crystal	space group	system	method	remark	result	experimental value
BaFeSeO6	C2	spins up-up-down-down	PBE0	-	maximum local spin moment 1.884 μB; energy difference E − E(ferromagnetic start) 6.740 meV per Fe atom	-
TiGeO₄	I4₁/amd	lattice parameters set to ZrGeO₄ values	GGA-PBEsol	-	CBM effective mass 2.67 m₀	-
Sc₅Ge₃	P6₃/mcm	under uniaxial strain of +1.6% in the [1-100] direction	r2SCAN+rVV10	-	V/N 20.1 Å³/atom	-
HfW2O8	P-3m1	-	vdW-DF2	-	calculated energy gap 3.55 eV	-
KS8	C2/m	at 1.5 GPa	r²SCAN	-	V/N 24.6 Å³/atom	-
Nb16CuPt	Cmmm	-	GGA-PBEsol	-	D(E) averaged from about 0.4 eV below to about 0.4 eV above E_F 0.957 states/eV per atom	-
CdSe	Fm-3m	+3.6% shear strain between [110] and [001]	MS-B86bl	doubtful: the average over energy may be far from the value at the Fermi level itself, and can even change the other way	D(E) averaged from about 0.2 eV below to about 0.2 eV above E_F 0.244 states/eV per atom	-
Mg₂Ni	I4/mcm	-	revTPSS	doubtful: it includes the strain energy of another functional's geometry	ΔH_f -0.10 eV/atom	Mg2Ni (hexagonal, P6222): formation enthalpy = -12.4 kcal/mol (298 K)
YZnAl	P6₃/mmc	-1.2% (0001) biaxial strain	r²SCAN	-	lattice parameter a 4.372 Å; c lattice constant 7.398 Å; density 4.915 g/cm^3; mean nearest-neighbor separation 2.726 Å; minimum distance from Al to its nearest neighbors 2.524 Å; d_max from Al to its first coordination shell 2.524 Å	-
NbRu₄Ge₃	Pmmm	-	PET-MAD-S 1.6 (machine-learned potential)	-	V/N 14.3 Å³/atom	-
hexagonal Pd2Ge	P-62m	-	HSE	-	V/N 14.9 Å³/atom	-
Hg₂Zn₃S₅	R3m	[1-100] axis strained by -3%, remaining dimensions unchanged	GGA-PBEsol	-	energy relative to the unstrained structure 6.347 meV per atom; stress along the uniaxial loading direction (positive for tension) -2.998 GPa	-
Cu₂ZnPbS₂Se₂	Fmm2	-	PET-MAD-S 1.6 (machine-learned potential)	-	Voigt–Reuss–Hill shear modulus 23.56 GPa; Young's modulus (Voigt–Reuss–Hill average) 62.83 GPa; VRH Poisson's ratio 0.333; polycrystalline longitudinal elastic wave velocity v_l 4.033 km s⁻¹; transverse elastic wave velocity in the polycrystal 2.017 km s⁻¹; Debye temperature from elastic constants 239.4 K	-
Sc3CoZn2	P4/mmm	-	GGA-PBEsol	-	V/N 16.8 Å³/atom	-
In₃GaS₄Te₂	Cm	at p = 6 GPa	GGA-PBEsol	doubtful: the average over energy may be far from the value at the Fermi level itself, and can even change the other way	D(E) averaged from about 0.2 eV below to about 0.2 eV above E_F 0.087 states/eV per atom	-
C₄H₂₀Cl₆Ir₂O₆	P-1	under uniaxial strain of +1.5% in the [100] direction	rVV10	doubtful	CBM effective mass 3.58 m₀	-